{"formula": "uncovered (111) face of rhodium", "case": "surface Rh atom (bonded to 9 Rh, and to Cl of the adsorbate; level with the adsorbate-free surface's top heavy atom; one of 6 alike) beside intact adsorbed TiCl4, adsorbate coverage of 1.01 per nm²", "xc": "r²SCAN on r²SCAN+rVV10 geometries", "Bader charge of Rh (ground state) [e]": 0.06, "Bader charge of Rh (with the core hole, counting its charge) [e]": -0.06, "range of the initial-state Rh 3d5/2 shifts over the like atoms (highest less lowest) [eV]": 0.13}